Computed values

Compound & Space group & System & Theory & Remark & Result \\
\hline
4H-SiC & - & F$_\text{C}$, hexagonal C site, spin moment 1 μB in charge state 0 and 0 μB in charge state -1, metastable in charge state 0 & DD-r2SCAN + one-dimensional multiphonon theory with HSE06 coupling & such values missed their lab check badly, and real capture can be far faster & σ$_n$(T = 300 K) for direct multiphonon capture of an electron at a defect of charge 0 4e-14 cm² \\
monoclinic HfO$_2$ & P2$_1$/c, monoclinic & C$_\text{i}$, net magnetization 1 μB (q = -3), 0 μB (q = -4), metastable geometry for q = -4 & HSE06 + one-dimensional multiphonon theory & one charge is never the lowest (negative U); the same atoms are lower as another defect; the repulsion is overstated; such values missed their lab check badly, and real capture can be far faster & σ$_n$(T = 300 K) for direct multiphonon capture of an electron at a defect of charge -3 3.9e-20 cm²; σ$_n$(T = 150 K) for direct multiphonon capture of an electron at a defect of charge -3 1.1e-21 cm²; σ$_n$(T = 450 K) for direct multiphonon capture of an electron at a defect of charge -3 1.9e-19 cm²; direct multiphonon electron capture coefficient at room temperature for the defect in charge state -3 3.7e-13 cm³/s; local Arrhenius activation energy of the electron-capture cross-section σ$_n$ at about 300 K, trap charge -3 before capture 0.11 eV \\
beta-Si$_3$N$_4$ & - & H$_\text{i}$, net magnetization 0 μB (q = +1), 1 μB (q = 0), metastable geometry for q = 0 & HISS + one-dimensional multiphonon theory with HSE06 coupling & one charge is never the lowest (negative U); from an extrapolated curve; other routes probably dominate; near or past the s-wave limit, so it only shows fast capture; such values missed their lab check badly, and real capture can be far faster & σ$_n$(T = 300 K) for direct multiphonon capture of an electron at a defect of charge +1 7.6e-14 cm² \\
diamond cubic Si & Fd-3m & Nb on Si's site, net spin 1 μB at charge 0 and 2 μB at charge -1 & r2SCAN + one-dimensional multiphonon theory with HSE06 coupling & other routes probably dominate; such values missed their lab check badly, and real capture can be far faster & σ$_n$(T = 300 K) for direct multiphonon capture of an electron at a defect of charge 0 5.9e-23 cm² \\
alpha-quartz SiO$_2$ & - & P$_\text{Si}$, net magnetization 1 μB (q = 0), 0 μB (q = -1), metastable geometry for q = -1 & r2SCAN + one-dimensional multiphonon theory with HSE06 coupling & one charge is never the lowest (negative U); such values missed their lab check badly, and real capture can be far faster & σ$_n$(T = 300 K) for direct multiphonon capture of an electron at a defect of charge 0 6.6e-14 cm² \\
baddeleyite (ZrO$_2$) & - & Hg$_\text{Zr}$, net magnetization 1 μB (q = +1), 0 μB (q = 0), metastable geometry for q = +1 & DD-r2SCAN + one-dimensional multiphonon theory with HSE06 coupling & the host also self-traps holes; from an extrapolated curve; such values missed their lab check badly, and real capture can be far faster & hole-capture cross section of the 0 charge state at room temperature, direct multiphonon process 1.8e-15 cm² \\
alpha-Ge & - & (V$_\text{Ge}$–F$_\text{i}$) defect complex, total magnetization (μB): 1 for q = 0, 2 for q = -1 & r2SCAN + one-dimensional multiphonon theory with HSE06 coupling & the spin is unsure; depends on the cell's size; from an extrapolated curve; other routes probably dominate; such values missed their lab check badly, and real capture can be far faster & σ$_n$(T = 300 K) for direct multiphonon capture of an electron at a defect of charge 0 3.6e-17 cm² \\
wurtzite GaN & P6$_3$mc, hexagonal & Rh$_\text{i}$, total magnetization (μB): 1 for q = +2, 2 for q = +1 & DD-r2SCAN + one-dimensional multiphonon theory with HSE06 coupling & from an extrapolated curve; such values missed their lab check badly, and real capture can be far faster & hole-capture cross section of the +1 charge state at room temperature, direct multiphonon process 1.2e-19 cm² \\